Calculations on tetragonal YFe2Co2 (I4/mmm) with r²SCAN yield a Vzz at the Y nucleus of 3.34 ×10²¹ V/m², a ηQ(Y) of 0.00, a Vzz at the Fe nucleus of 2.35 ×10²¹ V/m², a ηQ(Fe) of 0.00, a Vzz at the Co nucleus of -2.41 ×10²¹ V/m² and a ηQ(Co) of 0.00. Calculations on PdCu6Ga (P-6m2) with r²SCAN yield a Vzz at the Ga nucleus of 0.37 ×10²¹ V/m², a ηQ(Ga) of 0.00, a Ga NQCC (absolute value) of 1.52 MHz and a maximum gallium nuclear quadrupole resonance (NQR) frequency of 0.759 MHz.